Ni2CuIn(100) (space group I-4m2), 9.3 Å thick
functional: PET-OMat-S (machine-learned potential)
E_surf: 1.48 J/m²

Pd2AgCuIn(11-20) (space group R3m), 7.2 Å thick
functional: DFT (r2SCAN)
work function Φ: 4.33 eV

Hf2MnIr (space group P4/mmm), nickel incorporated on the iridium sublattice, 1/8 substitution
functional: r2SCAN+rVV10
D(E) averaged from about 0.4 eV below to about 0.4 eV above E_F: 0.374 states/eV per atom

Co3Pt4Ni (space group I4/mmm)
functional: EAM (force field)
B_0: 230 GPa